Ba3HfZr2O9 (space group Pmm2) (on the lattice of Ba3HfTi2O9) was studied in PBE (remark: doubtful), where its hole effective mass (harmonic mean over directions) equals 1.220 m_e. InBNAs (space group P-6m2) was studied in RPBE+D3 (remark: doubtful), where its hole effective mass (harmonic mean over directions) equals 0.237 m_e. Within GLLB-SC, InAl₂PAs₂ (space group I4̄m2) (at a pressure of 2 GPa) is found to have a hole effective mass (harmonic mean over directions) of 0.268 m_e. Ba₂SrTi₃O₉ (space group Amm2) (under biaxial strain of -0.5% in the (001) plane) was studied in PBE (remark: doubtful), where its hole effective mass (harmonic mean over directions) equals 1.133 m_e. Within r2SCAN, In₂AlAs₂Sb (space group Imm2) is found to have a hole effective mass (harmonic mean over directions) of 0.096 m_e. Within PBEsol, ScBi₂AlO₆ (space group R3) (under biaxial strain of +2% in the (0001) plane) (remark: doubtful) is found to have a hole effective mass (harmonic mean over directions) of 2.396 m_e. ordered Sn₀.₅Si₀.₅O₂ (space group R3̄m) (at a pressure of 8 GPa) was studied in r²SCAN+rVV10 (remark: doubtful), where its hole effective mass (harmonic mean over directions) equals 3.801 m_e. Within SCAN, WMoSe4 (space group P-6m2) is found to have a hole effective mass (harmonic mean over directions) of 0.908 m_e. ZnSn₃O₄ (space group P4mm) was studied in LDA, where its hole effective mass (harmonic mean over directions) equals 0.944 m_e. Within r²SCAN+D3(BJ), strontium titanium trioxide (SrTiO₃) (space group P6₃/mmc) is found to have a hole effective mass (harmonic mean over directions) of 1.502 m_e. yttrium sesquioxide (Y₂O₃) (space group R3̄c) (under biaxial strain of +1.5% in the (0001) plane) was studied in RPBE (remark: doubtful), where its hole effective mass (harmonic mean over directions) equals 2.442 m_e. InCu2GaO4 (space group P-3m1) was studied in mBJ (remark: doubtful), where its hole effective mass (harmonic mean over directions) equals 3.785 m_e. ordered Na₀.₅Li₀.₅C (space group C2) was studied in PBE (remark: doubtful), where its hole effective mass (harmonic mean over directions) equals 3.657 m_e. Within PBE, Ga₇P₆As (space group Imm2) (under uniaxial strain of -2% in the [100] direction) is found to have a hole effective mass (harmonic mean over directions) of 0.205 m_e, a strain energy per atom of 3.691 meV/atom and a σ (uniaxial, tension positive) of -2.686 GPa. silver fluoborate (AgBF₄) (space group Cmcm) was studied in PBEsol+U (remark: doubtful), where its hole effective mass (harmonic mean over directions) equals 4.707 m_e. A freestanding sheet of germanium(II) selenide (GeSe) was studied in PBEsol, where its hole effective mass (harmonic mean over directions) equals 0.215 m_e.